Calculated properties

orthorhombic LiLa₄NiO₈ (lithium lanthanum nickel oxide) (space group Cmmm, No. 65), (131) slab by r2SCAN => specific surface energy 1.1 J/m^2
monoclinic Pd₃Te₄ (palladium telluride) (space group C2/m, No. 12), (20-1) slab by r2SCAN+rVV10 => specific surface energy 0.4 J/m^2
triclinic ScSbS₄ (space group P-1, No. 2) by the RPA on a reaction (on r2SCAN's orbitals) => reaction energy ΔE for decomposition releasing solid S in the random-phase approximation -0.94 eV per S atom
orthorhombic MgOsO₄ (magnesium osmium oxide) (space group Cmmm, No. 65) by r2SCAN => total magnetic moment per atom 0.0 μB per atom
LiFe3Ni12 (space group P4/mmm), (001) surface by r2SCAN => specific surface energy 2.0 J/m^2
monoclinic RbCO₂F (space group P2₁/m, No. 11) by HSE06 => computed bandgap 7.0 eV
trigonal potassium dithionate (K₂S₂O₆) (space group P321, No. 150) by r2SCAN => heat of formation -1.8 eV/atom; vs experiment: formation enthalpy = -1736.7 kJ/mol (K1_1 type, 298 K)
orthorhombic ordered PdSn₀.₅Ge₀.₅ (space group Pbcm, No. 57) by r2SCAN => atomic volume 18 Å^3/atom